At the rMS-RPBEl level, MgGa2S4 (Cmcm, orthorhombic) shows a hole conductivity effective mass (directional harmonic mean) of 0.599 m_0.

According to BEEF-vdW, Ba2SiS2Se2 (P2_1/m, monoclinic) (remark: doubtful) has a hole conductivity effective mass (directional harmonic mean) of 1.113 m_0.

At the TASK level, Cs2MgZnSTe2 (Cm, monoclinic) shows a hole conductivity effective mass (directional harmonic mean) of 0.818 m_0.

At the PBEsol+D3(BJ) level, Hg3SbI3 (Pm, monoclinic) shows a hole conductivity effective mass (directional harmonic mean) of 0.070 m_0.

At the r2SCAN meta-GGA level, Lu4O4HF3 (Pm, monoclinic) (remark: doubtful) shows a hole conductivity effective mass (directional harmonic mean) of 2.653 m_0.

At the DFT (PBEsol) level, Sr3LaY3O9 (R3, rhombohedral) (remark: doubtful) shows a hole conductivity effective mass (directional harmonic mean) of 2.174 m_0.

According to r²SCAN+rVV10, CaMgTl2I6 (Pm, monoclinic) has a hole conductivity effective mass (directional harmonic mean) of 0.641 m_0, a highest Γ-point phonon frequency of the simulation cell of 215.7 cm^-1 and an enthalpy of mixing ΔH_mix from the P21/m end members CaTlI3 and MgTlI3 of 5.816 meV atom⁻¹.

According to DFT (PBEsol), RbAlO2 (I-42d) has a hole conductivity effective mass (directional harmonic mean) of 1.801 m_0, a Voigt–Reuss–Hill shear modulus of 30.28 GPa, a VRH-averaged elastic modulus E of 79.79 GPa, a second-order elastic constant C11 of 153.2 GPa, a second-order elastic constant C12 of 22.77 GPa and a second-order elastic constant C13 of 56.38 GPa.

At the SG4 level, Y2Si2CN6 (Immm, orthorhombic) shows a hole conductivity effective mass (directional harmonic mean) of 0.720 m_0.

According to DFT (PBEsol), CaZrP2O8 (C2/m) (remark: doubtful) has a hole conductivity effective mass (directional harmonic mean) of 3.418 m_0.

At the mTASK level, SrB2C2 (I4/mcm) shows a hole conductivity effective mass (directional harmonic mean) of 0.537 m_0.

According to r2SCAN meta-GGA, FrBiCl6 (R-3, rhombohedral) (remark: doubtful) has a hole conductivity effective mass (directional harmonic mean) of 3.518 m_0.